Q: What does r2SCAN+rVV10 give for layered hexagonal phase of AlN containing calcium at 8.33% and zirconium at 8.33% of the cation sites, constrained to stay flat (in-plane lattice fixed to that of wurtzite (0001) at -3% biaxial strain, one Al₄₀Ca₄Zr₄N₄₈ special quasirandom structure)?
A: The mean Bader charge of Al is 2.50 e, the mean Bader charge of Ca is 1.38 e, the mean Bader charge of Zr is 2.31 e and the mean Bader charge of N is -2.39 e.

Q: What does r2SCAN+rVV10 give for tetragonal (P42/nmc) Hf₀.₅Zr₀.₅O₂ co-doped with Al on 6.25% and Ti on 3.12% of the cation sites, with compensating vacancies on 1.56% of the O sites (stress-free, Zr₁₅Hf₁₄Al₂TiO₆₃ SQS supercell, one configuration) (remark: the tetragonal cell is distorted, and is tetragonal only on average)?
A: The mean Bader charge of Al is 2.58 e, the mean Bader charge of Hf is 2.73 e, the mean Bader charge of Zr is 2.69 e, the mean Bader charge of Ti is 2.35 e and the mean Bader charge of O is -1.37 e.

Q: What does r2SCAN+rVV10 give for Zn-Ge codoped zincblende AlN with 8.33% and 8.33% of the cations replaced, respectively (stress-free, Al₄₀Zn₄Ge₄N₄₈ SQS supercell, one configuration)?
A: The mean Bader charge of Al is 2.49 e, the mean Bader charge of Ge is 2.05 e, the mean Bader charge of Zn is 1.08 e and the mean Bader charge of N is -2.34 e.

Task: estimate the r2SCAN+rVV10 result for layered hexagonal phase of AlN containing zinc at 8.33% and hafnium at 8.33% of the cation sites, constrained to stay flat (in-plane lattice fixed to that of wurtzite (0001) at -1% biaxial strain, one Al₄₀Zn₄Hf₄N₄₈ special quasirandom structure).
Answer: mean Bader charge of Al 2.52 e, mean Bader charge of Zn 1.11 e, mean Bader charge of Hf 2.32 e and mean Bader charge of N -2.39 e